Q: What does HSE06 at r²SCAN's lattice give for the Ti_{Al}–Si_{Al} pair in wurtzite AlN (charge -1, C1 symmetry)?
A: The bond length Si-N (the shortest at the defect) is 1.682 Å.